Computed values

At the r2SCAN meta-GGA level, Ba3GeS4O (space group No. 160) shows a mean high-frequency relative permittivity of 4.339, a long-wavelength index of refraction (isotropic average) of 2.083 and a refractive index difference ne − no of -0.161.
According to PET-MAD-S 1.6 (machine-learned potential), Pb2Cd2SSe3 (space group No. 6) has a G_Hill of 22.55 GPa, an E_VRH of 59.86 GPa, a ν (Hill average) of 0.328, a speed of sound (longitudinal, polycrystalline) of 3.439 km s⁻¹, a vt (polycrystal) of 1.742 km s⁻¹ and a θD from elastic constants of 197.8 K.
At the HISS level, Au2AgZn (space group No. 123) (pressure: 3 GPa) shows a mean atomic volume of 16.2 A^3/atom.
At the DFT (PBEsol) level, Mg3Y3CuSi2 (space group P-62m) shows a lowest ω_opt(Γ) (< 0 if imaginary) of 116.5 cm⁻¹.
According to HSEsol, NiGaO3 (space group No. 194) ((11-20) in-plane biaxial strain of +1%) has a mean atomic volume of 9.5 A^3/atom.
At the MS-PBEl level, HfMoCu (space group P4/nmm) shows a density of states within about 0.2 eV of the Fermi energy of 0.438 states/eV per atom.
According to PET-OMat-S (machine-learned potential), La2RuRhGe2 (space group No. 115) has a bulk modulus B of 63 GPa.
At the MACE-MPA-0 (machine-learned potential) level, RbMoTeO6 (space group No. 149) shows a mean atomic volume of 18.1 A^3/atom.